Calculated properties

| Compound | Space group | Theory | Remark | Electron effective mass m* [m₀] |
|---|---|---|---|---|
| CsLi2P | R-3m | LMBJ | - | 0.38 |
| KNbS2 | P-6m2 | DFT-r2SCAN | doubtful | 0.92 |
| Sc2Se3 | R-3 | DFT-r2SCAN | - | 1.09 |
| Ag2HgZrS2TeSe | P1 | DFT-HSE06 | doubtful | 0.68 |